Simulation summary

formula & symmetry & case & method & remark & ω$_{max}$(Γ) [cm^-1] \\
\hline
ordered Sc$_{0.5}$Ga$_{0.5}$N & R$\bar{3}$m & at the lattice parameters of ScInN$_{2}$ & GGA-PBE & without LO-TO splitting & 512 \\
SrSnO$_{3}$ & Cmcm & - & GGA-PBE & without LO-TO splitting & 624 \\
Bi$_{2}$Te$_{2}$S & - & nanosheet, uniaxial strain of +3.6% parallel to the shortest primitive vector & PET-OMat-S (machine-learned potential) & without LO-TO splitting & 217 \\
ordered In$_{0.5}$Al$_{0.5}$N & P3m1 & (0001) in-plane biaxial strain of +0.5% & r2SCAN+D3(BJ) & without LO-TO splitting & 728 \\
VPbS$_{2}$ & P6$_{3}$/mmc & - & PET-OMAD-S (machine-learned potential) & without LO-TO splitting & 451 \\
ordered Mg$_{0.5}$Zn$_{0.5}$Se & P$\bar{4}$m2 & (100) in-plane biaxial strain of +0.5% & PET-MAD-S 1.6 (machine-learned potential) & without LO-TO splitting & 306 \\
CaZnC$_{2}$O$_{6}$ & R$\bar{3}$ & - & r2SCAN+D3(BJ)-ATM & without LO-TO splitting & 1430 \\
TiTaC$_{2}$ & Pmmn & uniaxial [100] strain of +2.4%, laterally clamped & GGA-PBEsol & without LO-TO splitting & 647 \\